According to r²SCAN on HSE06 geometries, nitrogen in an interstitial position in monoclinic ZrO₂ (charge +2, spin 1/2, about C1 symmetry, nucleus: Zr with 7 O at 2.04 to 2.46 Å, 3.3 Å from the atom with the most spin) (remark: the isotropic part is numerically unsure by about 3 MHz; the isotropic part lacks core polarization; in a test radical the isotropic part was over 25% off the all-electron value) has a ⁹¹Zr isotropic hyperfine coupling constant of -7.36 MHz.
According to HSE06, Cu on Hf's site in HfZrO4 (space group Pc) (polar orthorhombic phase, Hf and Zr in alternate (001) planes, charge +1, spin 2, about C1 symmetry, nucleus: Zr with 7 O at 2.04 to 2.30 Å, 3.62 Å from the atom with the most spin) (remark: hardly checked against measurements for such a metal; this charge is never the stable one; a lower, rearranged state exists; the isotropic part is numerically unsure by about 3 MHz; the isotropic part lacks core polarization) has a ⁹¹Zr isotropic hyperfine coupling constant of -3.07 MHz.